initially clean buckled-dimer Si(100)-p(2×2) with 10.2 Cl atoms added per nm², one impact of a neutral 5 eV H atom, incident along the normal, aimed at a point 0.1 Å from the highest Si atom, on a line that passes 1.85 Å from Cl 1.0 Å above the top and 0.10 Å from Si at the top, slab at 0 K, depths below the host's highest atom, negative above it / r²SCAN molecular dynamics (remark: one trajectory, not a mean) / slab KE at t = 13.1 fs: 0.43 eV / slab KE at t = 15.3 fs: 0.37 eV / slab KE at t = 17.5 fs: 0.29 eV / slab KE at t = 58.5 fs: 0.13 eV
α-quartz SiO2(0001) with 9.7 geminal silanols per nm², after 9.7 exchanges per nm² of OH for F, one impact of a neutral 25 eV Ar atom, incident along the normal, on a line that passes 1.19 Å from F 1.3 Å above the top and 1.39 Å from Si at the top, slab at 0 K, depths below the host's highest atom, negative above it / r²SCAN molecular dynamics (remark: one trajectory, not a mean) / slab KE at t = 1.2 fs: 0.00 eV / slab KE at t = 7.1 fs: 0.00 eV / slab KE at t = 13.1 fs: 0.04 eV / slab KE at t = 19.3 fs: 1.18 eV / slab KE at t = 20.7 fs: 1.95 eV / slab KE at t = 26.5 fs: 6.06 eV